## a-In₂O₃, W incorporated on the In site
HSE06 results
remark: this method failed its lab check; a learned potential made the glass; only 2 of 5 sites gave a value
site-to-site standard deviation of the ε(+3/+2) transition level relative to the valence band maximum: 0.10 eV

## a-Al₂HfO₅, S incorporated on the Al site
HSE06 results
remark: this method failed its lab check; a learned potential made the glass
site-to-site standard deviation of the ε(+3/+2) transition level relative to the valence band maximum: 0.63 eV
site-to-site standard deviation of the ε(+2/+1) transition level relative to the valence band maximum: 0.44 eV
site-to-site standard deviation of the ε(+1/0) transition level relative to the valence band maximum: 0.38 eV
site-to-site standard deviation of the ε(+3/+1) transition level relative to the valence band maximum: 0.33 eV

## amorphous La2Hf2O7, In on Hf's site
HSE06 results
remark: this method failed its lab check; a learned potential made the glass
site-to-site standard deviation of the ε(0/-1) transition level relative to the valence band maximum: 0.26 eV
site-to-site standard deviation of the ε(-1/-2) transition level relative to the valence band maximum: 0.36 eV
site-to-site standard deviation of the ε(-2/-3) transition level relative to the valence band maximum: 0.52 eV
site-to-site standard deviation of the ε(-1/-3) transition level relative to the valence band maximum: 0.27 eV

## amorphous InGaZnO4, interstitial Ni
HSE06 results
remark: this method failed its lab check; a learned potential made the glass; only 3 of 6 sites gave a value; often metastable
site-to-site standard deviation of the ε(+1/0) transition level relative to the valence band maximum: 0.38 eV

## a-HfO₂, Li interstitial
HSE06 results
remark: this method failed its lab check; a learned potential made the glass; the carrier often lies away from the defect
site-to-site standard deviation of the ε(+1/0) transition level relative to the valence band maximum: 0.15 eV

## a-ZrO₂, Zn incorporated on the Zr site
HSE06 results
remark: this method failed its lab check; a learned potential made the glass
site-to-site standard deviation of the ε(0/-1) transition level relative to the valence band maximum: 0.27 eV
site-to-site standard deviation of the ε(-1/-2) transition level relative to the valence band maximum: 0.28 eV
site-to-site standard deviation of the ε(0/-2) transition level relative to the valence band maximum: 0.24 eV

## amorphous Hf2Si2O5N2, interstitial N
HSE06 results
remark: this method failed its lab check in oxides; a learned potential made the glass; often metastable
site-to-site standard deviation of the ε(-1/-2) transition level relative to the valence band maximum: 0.85 eV

## amorphous Sc2O3, interstitial Cl
HSE06 results
remark: this method failed its lab check; a learned potential made the glass
site-to-site standard deviation of the ε(+1/0) transition level relative to the valence band maximum: 0.24 eV
site-to-site standard deviation of the ε(0/-1) transition level relative to the valence band maximum: 0.32 eV
site-to-site standard deviation of the ε(+1/-1) transition level relative to the valence band maximum: 0.24 eV